Calculated properties

HSE06-D3(BJ)//r2SCAN+rVV10 run on fluorinated monoclinic HfO2(-111) surface at a F coverage of 18.3 nm⁻², ligand transfer F* + AlCl3 → Cl* + AlFCl2, which hands Cl to a top Hf atom (originally bonded to 5 F and 3 O), lateral cell area of 1.31 nm² (remark: r2SCAN+rVV10 missed its lab check on barriers; no saddle was found; other bonds change too; the starting site has a lower form; the surface is metastable, as it has a lower form) finished: E(TS) − E(adsorbed state) = 1.63 eV
r2SCAN+rVV10 run on amorphous Si3N4 terminated with 4.3 F atoms and 4.3 NH groups per nm², etch step (*N)SiF3 + COF2(g) → *N(COF) + SiF4(g) (COF2 breaking the last Si-N back bond; once the site has reacted with 2 HF), scission of the 1.67 Å bond at the Si with starting bonds Si-F 1.57, 1.58, 1.58 Å and Si-N 1.67 Å, in-plane cell area 1.16 nm² (remark: this method missed its lab check on barriers; its edge-sharing tetrahedra may be unusually reactive; one patch of a glass that a learned potential made; one site of one small amorphous model; the surface is metastable, as it has a lower form) finished: E_act (adsorbed reactants → TS) = 2.02 eV, transition state energy E_TS referenced to the free reactants = 1.55 eV, activation energy of the reverse reaction starting from the adsorbed products = 2.92 eV
rev-vdW-DF2//r2SCAN+rVV10 run on α-cristobalite SiO2(101) with 4.9 single silanols per nm², reaction O-H* + AlCl3 → O-AlCl2* + HCl (first ligand exchange), 1.63 nm² cell (remark: r2SCAN+rVV10 missed its lab check on barriers; a lower path may exist) finished: barrier height referenced to the adsorbed state = 0.59 eV, relative energy of the transition state (zero = separated reactants) = -0.93 eV, reverse reaction barrier relative to the adsorbed product state = 0.57 eV, overall barrier height, largest energy difference between any state and a later, higher one, counting desorption = 0.59 eV
rev-vdW-DF2//r2SCAN+rVV10 run on otherwise hydrogen-covered 4H-SiC(000-1), reaction SiH2(g) + CH3* → CH2(SiH3)* (insertion in a surface bond) at a surface C atom, with an H-terminated C neighbour, 0.98 nm² supercell (remark: not checked against measurements) finished: barrier height referenced to the adsorbed state = 0.75 eV, activation energy of the reverse reaction = 2.48 eV
RPBE//r2SCAN+rVV10 run on adsorbate-free InP(001) in the 2×4 mixed-dimer structure, reaction PH2C(CH3)3(g) → PHC(CH3)3* + H* (dissociative adsorption; PHC(CH3)3 goes to the In atom and H to the P atom) at the two atoms of one dimer (bare In and bare P), 2.77 nm² slab cell (remark: r2SCAN+rVV10 missed its lab check on barriers) finished: barrier height referenced to the adsorbed state = 0.82 eV, relative energy of the transition state (zero = separated reactants) = 0.76 eV, activation energy of the reverse reaction = 1.04 eV
HSE06-D3(BJ)//r2SCAN+rVV10 run on amorphous Al2O3 with 7.2 OH per nm², carrying the product of O-H* + WCl5 → O-WCl4* + HCl, reaction WCl4* + H2 → WHCl3* + HCl, 1.11 nm² cell (remark: not checked against measurements; one patch of a glass that a learned potential made; the precursor's own reaction is doubtful; the slab has a lower form) finished: surface reaction barrier starting from the adsorbed state = 1.00 eV, ΔE_TS (vs. separated reactants) = 0.99 eV, reaction energy to the adsorbed products, relative to the separated reactants = 0.38 eV, energy of the separated products relative to the separated reactants = 0.89 eV, desorption energy E_des of the gas-phase product = 0.51 eV
rev-vdW-DF2//r2SCAN+rVV10 run on uncovered Ag(111) surface, etch step HCl(g) → Cl (on 3 Ag) + H (on 3 Ag) (HCl breaking its H-Cl bond), lateral cell area of 1.15 nm² (remark: not checked against measurements) finished: E(TS) − E(adsorbed state) = 0.51 eV, apparent activation barrier relative to the separated reactants = 0.34 eV, activation energy of the reverse reaction = 0.92 eV, effective activation energy E_a,eff (largest uphill climb from any state to a later one) = 0.51 eV
r2SCAN+rVV10 run on Cu (111), bare, reaction SiMe3Cl → C3H8ClSi* + H* (by C-H scission; SiMe3Cl = chlorotrimethylsilane), lateral cell area: 0.88 nm² (remark: this method missed its lab check on barriers) finished: surface reaction barrier starting from the adsorbed state = 1.36 eV, ΔE_TS (vs. separated reactants) = 0.79 eV
r2SCAN+rVV10 run on bare Ru(0001) facet, reaction SiMe3* → SiMe2* + Me* (further dissociation; following SiMe3(NMe2) → SiMe3* + NMe2*; the grafted Si is bonded to three Ru of the surface), 1.01 nm² slab cell (remark: not checked against measurements) finished: activation energy barrier (E_a) = 0.16 eV, activation energy of the reverse reaction = 0.39 eV
r2SCAN+rVV10 run on Mo(110) with an ordered (2×1) O adlayer in triply coordinated sites at θ = 1/2, reaction H2S → SH* + H* (dissociative adsorption), 1.12 nm² slab cell (remark: this method missed its lab check on barriers) finished: barrier height referenced to the adsorbed state = 0.21 eV, relative energy of the transition state (zero = separated reactants) = -0.60 eV, activation energy of the reverse reaction = 0.77 eV
rev-vdW-DF2//r2SCAN+rVV10 run on H-passivated Ge(100)-2×1 with each dimer atom bonded to one H, reaction SiH3Me → SiH2Me* + H* (SiH3Me = methylsilane), lateral cell area: 1.28 nm² (remark: r2SCAN+rVV10 missed its lab check on barriers) finished: surface reaction barrier starting from the adsorbed state = 1.64 eV, ΔE_TS (vs. separated reactants) = 1.40 eV
ωB97M-V//r2SCAN+rVV10 run on H-passivated Si(100)-2×1 with each dimer atom bonded to one H, reaction Mo(CO)6 → Mo(CO)5* + CO, lateral cell area: 1.18 nm² (remark: r2SCAN+rVV10 missed its lab check on barriers) finished: surface reaction barrier starting from the adsorbed state = 1.39 eV, ΔE_TS (vs. separated reactants) = 0.88 eV
HSE06-D3(BJ)//r2SCAN+rVV10 with a ωB97M-V cluster correction run on otherwise H-covered Ge(001) with a (2×1) reconstruction, reaction B2H6(g) → BH3* + BH3(g) (dissociative adsorption; one BH3 stays on the Ge atom) at the two atoms of one dimer (bare Ge and bare Si), 2.56 nm² slab cell (remark: r2SCAN+rVV10 missed its lab check on barriers; the products lie above the transition state; the saddle covers only part of the step) finished: barrier height referenced to the adsorbed state = 0.40 eV, relative energy of the transition state (zero = separated reactants) = 0.07 eV, overall barrier height, largest energy difference between any state and a later, higher one, counting desorption = 0.49 eV
RPBE//r2SCAN+rVV10 run on TiN (100), bare, reaction EtOH → OEt* + H* (by O-H scission, with the H going to the surface's N; EtOH = ethanol), lateral cell area: 1.16 nm² (remark: r2SCAN+rVV10 missed its lab check on barriers) finished: surface reaction barrier starting from the adsorbed state = 0.46 eV, ΔE_TS (vs. separated reactants) = 0.40 eV
r2SCAN+rVV10 run on a-MgAl2O4, reaction Mg-O + H2O → Mg-OH + H-O of one molecule with one Mg-O bond, at the bond with the lowest TS energy found (remark: barely checked against measurements; a learned potential made the glass; probably about 0.2 eV too low, to judge by coupled cluster on molecules; the search is unsure in glasses with a metal; the molecule may have easier ways to react) finished: E_act with respect to the molecule's most favorable state next to the bond = 0.02 eV
r2SCAN+rVV10 run on amorphous WO3 with 4.1 OH per nm² (a model of tungsten's native oxide), reaction MoOF4 → MoOF3* + F*, 1.46 nm² cell (remark: this method missed its lab check on barriers; one patch of a glass that a learned potential made; other bonds change too) finished: surface reaction barrier starting from the adsorbed state = 0.43 eV, ΔE_TS (vs. separated reactants) = -0.62 eV
rev-vdW-DF2//r2SCAN+rVV10 run on W (110), bare, reaction SiMe(NMe2)3 → SiMe(NMe2)2* + NMe2* (SiMe(NMe2)3 = tris(dimethylamino)(methyl)silane), lateral cell area: 1.13 nm² (remark: r2SCAN+rVV10 missed its lab check on barriers) finished: surface reaction barrier starting from the adsorbed state = 0.05 eV, ΔE_TS (vs. separated reactants) = -1.56 eV
rev-vdW-DF2//r2SCAN+rVV10 run on a-Si2N2O with NH2, OH and NH surface densities of 1.7, 3.4 and 3.4 nm⁻², reaction N-H* + Ge2H6 → N-GeH3* + GeH4, lateral cell area: 1.18 nm² (remark: r2SCAN+rVV10 missed its lab check on barriers; a higher saddle may lie on the way; an approximate top, which may be no true saddle; its edge-sharing tetrahedra may be unusually reactive; one patch of a glass that a learned potential made; the slab has a lower form) finished: surface reaction barrier starting from the adsorbed state = 1.63 eV, ΔE_TS (vs. separated reactants) = 1.22 eV
RPBE//r2SCAN+rVV10 run on clean Si0.75Ge0.25(001)-(2×1) surface, reaction SiH3CH3(g) → SiH2CH3* + H* (dissociative adsorption) at the two atoms of one dimer (bare Si and bare Si), 2.41 nm² slab cell (remark: r2SCAN+rVV10 missed its lab check on barriers; one random arrangement of the alloy) finished: barrier height referenced to the adsorbed state = 0.28 eV, relative energy of the transition state (zero = separated reactants) = 0.32 eV, activation energy of the reverse reaction = 1.92 eV, maximum uphill energy along the reaction pathway, from any state to any later one = 0.32 eV
PBE0-D3(BJ) on r2SCAN+rVV10 geometries run on organosilicate glass (SiCOH) with CH3/Si = 1 (Si22C22O33H66 model), reaction Si-CH3 + NH3 → Si-NH2 + CH4 of one molecule with one Si-CH3 bond, at the bond with the lowest TS energy found (remark: barely checked against measurements; the glass is a bond-switching model; probably about 0.2 eV too low, to judge by coupled cluster on molecules; the molecule may have easier ways to react) finished: E_act with respect to the molecule's most favorable state next to the bond = 1.99 eV
rev-vdW-DF2//r2SCAN+rVV10 run on Au(111) with 3.4 Cl per nm² on its terrace, etch step *AuCl + *Cl → AuCl2(g) (the Au is an adatom, and takes Cl from the terrace), 1.16 nm² cell (remark: not checked against measurements; the saddle may be that of another motion) finished: forward activation energy = 0.10 eV, activation energy of the reverse reaction, measured from the adsorbed products = 0.70 eV
r2SCAN+rVV10 run on phosphosilicate glass (PSG) with P:Si = 1:8 (Si32P4O74 model), reaction P-O + NH3 → P-NH2 + H-O of one molecule with one P-O bond, single representative site, bond length 1.56 Å, bond angle 143° at the leaving O, nearest neighbors 4 O for the attacked P and 1 P and 1 Si for the leaving O (remark: barely checked against measurements; the glass is a bond-switching model; other bonds change too; probably about 0.2 eV too low, to judge by coupled cluster on molecules; the highest of 2 saddles; the H passes by way of another atom; includes the molecule's move from another atom, where it may react more easily; a higher saddle may lie on the way) finished: E_act with respect to the molecule's most favorable state next to the bond = 2.07 eV
ωB97M-V//r2SCAN+rVV10 run on H-covered Al0.25Ga0.75N(000-1), reaction Mg(C5H5)2(g) + H* → MgC5H5* + C5H6(g) (exchange with a surface group; the molecule's C atom bonds to the surface group's H atom, and the rest of the molecule stays on the surface) at a surface N atom, H on three top atoms in four, 1.04 nm² cell (remark: not checked against measurements; crowded by its periodic images; one random arrangement of the alloy) finished: activation energy from an intermediate = 1.58 eV, relative energy of the transition state (zero = separated reactants) = 0.45 eV, ΔE‡_rev (referenced to an intermediate) = 0.60 eV
rev-vdW-DF2//r2SCAN+rVV10 run on bare Rh(111), reaction Br* + H* → HBr (ligand's removal by adsorbed hydrogen; following HBr → Br* + H*), 0.99 nm² cell (remark: not checked against measurements; its electronic state is in doubt; r2SCAN+rVV10's magnetism here may be an artefact; the products lie above the transition state; the saddle covers only part of the step) finished: activation energy barrier (E_a) = 0.15 eV, overall barrier height, largest energy difference between any state and a later, higher one, counting desorption = 2.22 eV